Computed values

Q: What does r2SCAN+rVV10 give for Hf₀.₅Zr₀.₅O₂ in the tetragonal P42/nmc phase with 3.12% tellurium substitution on the cation sublattice (fully relaxed, single Zr₁₆Hf₁₅TeO₆₄ SQS) (remark: not checked against measurements)?
A: The mean high-frequency relative permittivity is 5.00.

Q: What does r2SCAN+rVV10 give for N in place of O at the 180° domain wall on (010) in polar orthorhombic (Pca21) Hf0.5Zr0.5O2 (with the tetragonal pattern kept and the polar layers in register, cations ordered in planes that alternate along c, charge -1, defect at (0.25, 0.75, 0.25) of the non-polar parent's cell, 3-fold O site, one defect per 53 Å² of wall, wall moving with oxygen staying in its cation tetrahedron) (remark: not checked against measurements)?
A: The ΔE‡ for motion of the undefected domain wall, same area of wall is 0.141 eV.

Task: estimate the r2SCAN+rVV10 on rescaled PBEsol geometries result for the [011]-oriented step edge on the aluminum-terminated (100) face of nickel monoaluminide (Pm3̄m) (unreconstructed, one layer high, from the vicinal (2 -1 1) surface with terraces 4.0 Å wide, third lowest-energy edge termination in PBEsol at midway chemical potentials, whose least coordinated atom is Al with 4 neighbours, with 1 more Al atom per period than the crystal and its terraces would have) (remark: this method missed its lab check).
Answer: step formation energy per period at chemical potentials midway between the elemental limits 1444 meV, step line energy at the midpoint of the chemical potential range bounded by the pure elements 357.4 meV/Å, nickel-rich step-edge formation energy per repeat (μ_Ni at its pure-element value) 2133 meV and aluminum-rich step-edge formation energy per repeat (μ_Al at its pure-element value) 755 meV

Task: estimate the HSE result for a Si vacancy defect (VSi) in 4H-carborundum (quasi-cubic (k) Si site, total magnetic moment 3 μB for q = -1 and 2 μB for q = -2, metastable configuration for q = -1) (remark: such energies were too low in their lab check).
Answer: vertical photoluminescence energy for electron capture at charge -1 0.44 eV, vertical optical transition energy for electron ionization at q = -2 1.09 eV, vertical photoluminescence energy for hole capture at charge -2 2.05 eV and vertical valence-band-to-defect transition energy, initial charge -1 2.70 eV

Q: What does HSE06 + Boltzmann transport with a constant mean free path give for Li1 Ru1 Sn4 (I4/mcm) (geometry optimized at the r²SCAN level) (remark: the same calculation in r2SCAN missed its lab check; so anisotropic that a polycrystal's value can lie far from the mean)?
A: The Hall carrier concentration n_H at 295 K (from the magnitude of the mean R_H) is 0.628 ×10²² cm⁻³ and the μ_H/λ at 295 K (mean free path λ in nm) is 4.78 cm²/(V s).

Task: estimate the r2SCAN-D4//ωB97X-D3(BJ) result for the gas-phase dissociative electron attachment e⁻ + ZrCp2Cl2 → ZrCpCl2⁻ + Cp (remark: not checked against measurements; a ground state's spin is unsure).
Answer: minimum energy thermochemically required for the reaction at 0 K 2.55 eV

Task: estimate the HSE result for an O vacancy in amorphous Ga-Zn oxide (Ga:Zn = 5:1) (mean over samples) (remark: a learned potential made the glass; not checked against measurements; the RPA puts such levels lower in energy).
Answer: energy separation E_C − E_T for the +2/0 transition between the lowest-energy sites of the two charge states 0.36 eV

Task: estimate the GGA-PBEsol result for hydrogen atoms inserted at random interstitial positions in aluminium (Fm3̄m) (concentration of 2.9 per 100 host sites).
Answer: d_min(H–H) 2.70 angstrom, shortest H–Al distance 1.83 angstrom and d_min(Al–Al) 2.73 angstrom

Q: What does one-shot HSE06 on r2SCAN+rVV10 orbitals and geometries give for a substrate-free ZrO₂ film 3 cation layers thick, cut parallel to the (101) plane of the tetragonal P42/nmc crystal (top and bottom surfaces each with 4 H₂O added per 45 Å², Miller indices of the 3.6 × 3.6 × 5.2 Å cell) (remark: not checked against measurements; sensitive to the arrangement of H; the k-mesh can miss a band edge)?
A: The ionisation potential averaged over the two faces is 6.71 eV, the electron affinity χ (two-surface average) is 0.95 eV and the calculated bandgap (counting any surface states) is 5.8 eV.

Q: What does r2SCAN+rVV10 give for a Hf atom (bonded to 4 I, and to 4 W of the surface) of intact adsorbed HfI4 on clean W(110) (surface coverage 0.88 nm⁻²) (remark: partly dissociated, with a bond stretched by over 18%)?
A: The Hf-I bond length (min) is 2.86 angstrom, the longest Hf-I bond distance is 3.20 angstrom, the min. Hf-W bond length (to surface) is 2.75 angstrom, the longest adsorbate–surface Hf–W bond is 3.08 angstrom and the perpendicular height above the outermost heavy atom of the adsorbate-free substrate is 2.2 angstrom.

Task: estimate the PBE0-D3(BJ)//ωB97X-D3(BJ) result for the gas-phase EI fragmentation pathway MnOCl₂ + e⁻ → MnOCl + Cl⁺ + 2e⁻ (remark: not checked against measurements).
Answer: minimum energy thermochemically required for the reaction at 0 K 15.80 eV

Task: estimate the LDA result for rutile TiO2 with 1 La for Ti and 1 Ta for Ti in 8 formula units (lowest arrangement found, stress-free, space group P1, the ideal rutile cell's axes a ≤ b) (remark: not checked against measurements; the rutile cell is partly reconstructed; the cell is polar, so this may be a frozen ferroelectric's response; undoped rutile TiO2 comes out much too soft; includes local shifts around the defects).
Answer: ionic polarization P_ion (nominal charges) 18.2 μC/cm²

Q: What does r²SCAN give for an O atom (bonded to 2 In and 1 Ga; to 3 In and 1 Ga without the defect; 2.68 Å from the defect) at interstitial H (charge -1; as H on metal; nearest metals In at 1.8 Å, In at 1.9 Å, Ga at 3.1 Å, Ga at 3.2 Å and Zn at 3.4 Å) in amorphous InGaZnO₄ (a-InGaZnO₄) (remark: not checked against measurements; a learned potential made the glass; usually not the lowest form at this charge; includes a lasting rearrangement of the glass; without the cell's charged background, about 0.2 eV higher per unit of positive charge; with the core hole its sign may differ)?
A: The O 1s binding energy shift in the initial-state approximation, relative to the O mean in the pristine film is -0.06 eV and the initial-state O 1s core-level binding energy shift relative to the same atom in the defect-free structure is -0.17 eV.

Task: estimate the transition-state theory on rev-vdW-DF2//r2SCAN+rVV10 result for the reaction Hf(NMe2)4 → C8H23HfN4* + H* (by C-H scission; Hf(NMe2)4 = tetrakis(dimethylamido)hafnium) at a full inhibitor layer of acetylacetone (enol) (bound by Hacac → C5H7O2* + ½ H2; 2.4 per nm²), less one molecule per cell, on clean Pt(111) (at a gas pressure of 10 Pa, in a 1.67 nm² simulation cell) (remark: not checked against measurements; assumes that the H is carried off; with estimated vibrations).
Answer: log10(net TOF / s⁻¹) at 150 °C, without competing reactions 2.2, log10(net TOF / s⁻¹) at 250 °C, without competing reactions 0.6 and log10(net TOF / s⁻¹) at 350 °C, without competing reactions -0.4

Task: estimate the optB88-vdW//rev-vdW-DF2 result for the (210) surface of TiSi (Pnma) (outer planes as cut: Si2/Si2/Ti2/Ti2 at depths of 0.0/1.6/1.8/2.3 Å, axes: 6.5 × 3.6 × 5.0 Å) (remark: not checked against measurements).
Answer: surface energy σ (at mid-range chemical potentials) 2.1 J m⁻²

Q: What does r2SCAN+rVV10 give for wurtzite AlN with 16.7% Be and 16.7% Ti on the cation sublattice (fully relaxed, single Al₃₂Be₈Ti₈N₄₈ SQS)?
A: The ε_11^S (static, ⊥ c) is 10.23 and the clamped static relative permittivity along the c axis is 13.95.

Task: estimate the rev-vdW-DF2 result for CH₂CCH₂ on the Al/Ir-terminated (110) surface of IrAl.
Answer: shortest adsorbate-to-substrate C–Ir bond distance 2.18 angstrom, shortest adsorbate-to-substrate C–Al bond distance 1.99 angstrom, d(C–H) in the adsorbate 1.10 angstrom and max. C-C bond length (adsorbate) 1.45 angstrom

Task: estimate the LDA result for wurtzite GaN with 4.17% Mg and 4.17% Ti on the cation sublattice (fully relaxed, single Ga₄₄Mg₂Ti₂N₄₈ SQS) (remark: the same calculation in r2SCAN+rVV10 missed its lab check).
Answer: high-frequency dielectric constant perpendicular to the c axis 5.78 and high-frequency dielectric constant parallel to the c axis 5.98

Q: What does r2SCAN+rVV10 give for the reaction Si-H + HF → Si-F + H2 of one molecule with one Si-H bond in hydrogenated amorphous silicon carbide (SiC:H) with 42% H (modelled as Si40C44H60) (at one 1.48 Å bond picked as typical, with the attacked Si bonded to 1 H and 3 C, and the leaving H to 1 Si, with the molecule beside it, before it reacts) (remark: the glass is a bond-switching model)?
A: The distance between the attacked Si and the leaving H is 1.48 angstrom, the Si···F separation of the attacked centre and the guest molecule's F is 5.94 angstrom, the distance between the attacking molecule's fluorine and the transferring hydrogen is 0.95 angstrom and the distance between the leaving H and the transferred H is 3.79 angstrom.

Q: What does HSE06 ΔSCF on r2SCAN+rVV10 geometries give for a surface O atom (bonded to 2 Hf, and to C of the adsorbate; accepting an H bond from O; 1.8 Å below the adsorbate-free surface's top heavy atom) beside intact adsorbed hexafluoroacetylacetone (enol) on amorphous HfO2 with 6.7 OH per nm² (coverage 0.84 per nm²) (remark: its lab check passed, but had no case like this; one small patch, and a learned potential made the glass; at best metastable, as a reacted form is lower; a bond of the surface opens)?
A: The O 1s core ionization energy (relative to the vacuum level of the surface with no adsorbate, calibrated using one experimental peak) is 536.45 eV and the O 1s core-level shift with respect to the substrate line is 2.10 eV.

Task: estimate the scalar-relativistic PBE0 result for a pair of neutral Y and Zr atoms in vacuum (b = 0 trajectory on the lowest electronic state found, as a function of relative translational energy) (remark: not checked against measurements).
Answer: classical turning point at 1 eV 1.925 angstrom, classical turning point at 3 eV 1.826 angstrom, classical turning point at 10 eV 1.651 angstrom, classical turning point at 30 eV 1.434 angstrom, classical turning point at 100 eV 1.161 angstrom and classical turning point at 300 eV 0.908 angstrom

Task: estimate the ωB97X-D3(BJ) result for gaseous Ti(vinyl)Cl3⁺ (doublet, rearranged, cation of: trichloro(vinyl)titanium).
Answer: Ti Hirshfeld charge 0.51 e, minimum Hirshfeld atomic charge q(Cl) -0.06 e, highest net charge on an individual chlorine atom from Hirshfeld population analysis 0.25 e, Hirshfeld spin density on Ti 0.95, lowest Hirshfeld spin population (N_α − N_β) on one Cl atom -0.01 and max. Hirshfeld spin on any one Cl atom 0.02

Task: estimate the ωB97M-V//ωB97X-D3(BJ) result for the abstraction reaction MoCl₅ + CH₃ → MoCl₄ + CH₃Cl in the gas phase (remark: this method missed its lab check on activation energies).
Answer: enthalpy of activation at 298 K (triplet pathway, from separated reactants) -2.7 kJ mol⁻¹

Task: estimate the PBE0-D3(BJ)//ωB97X-D3(BJ) result for the gas-phase dissociative electron attachment e⁻ + SnEt2 → SnEt⁻ + C2H5 (remark: not checked against measurements).
Answer: minimum energy thermochemically required for the reaction at 0 K 1.09 eV

Task: estimate the B2GP-PLYP-D3(BJ)//ωB97X-D3(BJ) result for the gas-phase dissociation GeCl2(OMe2) → GeCl(OMe2) + Cl (remark: not checked against measurements).
Answer: bond dissociation energy (BDE) at 0 K 4.11 eV

Task: estimate the r2SCAN+rVV10 result for an isolated AlN(0001) slab of 4 cation planes built from the P6_3mc wurtzite phase (2×2 supercell, 3 F⁻ adsorbed on the positive surface and as many H⁺ on the negative surface per 33 Å² cell) (remark: the same calculation in HSE06 missed its lab check; sensitive to the arrangement of H; the k-mesh can miss a band edge).
Answer: IE from the bulk valence band edge (P⁺ face) 9.37 eV and ionisation energy from the bulk band edge (polarisation's negative face) 4.51 eV

Q: What does r²SCAN give for B substituting for Si at the coincidence interface of tetragonal WSi₂(110) with Ti-terminated TiN(111) (substitutional on Si (0.6 Å from the interface plane, one solute per 0.71 nm²), 4:9 commensurate cells, misorientation 0.2°, TiN strains 1.2% and 0.4%) (remark: not checked against measurements; an idealized interface, with no sites tried inside the TiN)?
A: The segregation energy relative to a substitutional site in bulk WSi₂ (negative = favorable segregation) is -0.32 eV.

Q: What does PBE0-D3(BJ)/SMD//B3LYP-D4 with no outer waters give for the aqueous conversion of [Cu(CO3)(H2O)4] (distorted octahedral, doublet, ligand bound by 2 O) to [Cu(CO3)(H2O)3] (square pyramidal, doublet, ligand bound by 2 O) (balanced by liquid water; ligand, in any protonation state: carbonate) (remark: not checked against measurements)?
A: The standard Gibbs free energy change at 25 °C is -9.7 kJ mol⁻¹.

Q: What does PBE0-D3(BJ)//ωB97X-D3(BJ) give for the gas-phase dissociative ionization e⁻ + ZnCl2(OMe2) → ZnCl2⁺ + Me2O + 2 e⁻ (remark: not checked against measurements)?
A: The minimum energy thermochemically required for the reaction at 0 K is 12.13 eV.

Q: What does r2SCAN+rVV10 give for the reaction Si-N + HCl → Si-Cl + H-N of one molecule with one Si-N bond in SiOCN (amorphous, 11 at% H, model formula Si₄₀O₄₀N₁₈C₁₀H₁₄) (at one 1.72 Å bond picked for a low transition state, with the attacked Si bonded to 1 O and 3 N, and the leaving N to 1 H and 2 Si at angles of 116° and 116° to the bond, with the molecule beside it, before it reacts) (remark: the glass is a bond-switching model)?
A: The distance between the attacked Si and the leaving N is 1.72 angstrom, the Si···Cl separation of the attacked centre and the guest molecule's Cl is 3.65 angstrom, the distance between the attacking molecule's chlorine and the transferring hydrogen is 1.30 angstrom and the d(N_leaving–H_transferred) is 4.66 angstrom.

Q: What does harmonic transition-state theory on r2SCAN+rVV10//rev-vdW-DF2 give for the elementary step COOH* + * → COH* + O* on Ru(101̄5) (remark: the same calculation in rev-vdW-DF2 missed its lab check on barriers)?
A: The log10 k_fwd (s⁻¹) at 200 °C is 2.4, the log10 k_fwd (s⁻¹) at 300 °C is 4.2, the log10 k_fwd (s⁻¹) at 400 °C is 5.4 and the log10 of the reverse rate coefficient in s⁻¹ per surface site at 300 °C, for unit coverages of the reacting species is -2.4.

Q: What does rev-vdW-DF2 give for the reaction HCOOH* → HCO* + OH* on Mo(110) precovered with 5.3 Cl per nm² (1.12 nm² cell) (remark: not checked against measurements; the layer rearranges into a higher form than its reference, and a lower one may exist)?
A: The reaction energy with each species adsorbed separately is -1.40 eV.